compound  symmetry  method  remark  excess enthalpy over a mechanical mixture of I4/mmm AgSb3Te4 and I4/mmm AgBi3Te4 [meV atom⁻¹]
AgBi2SbTe4  No. 139  GGA-PBEsol  doubtful: the cell and its end members may not have kept one structure  8.596